1. BeSe (P-3m1): r2SCAN+D3(BJ) computed band gap 3.44 eV; vs observed: BeSe (F-43m): band gap = 4.2 eV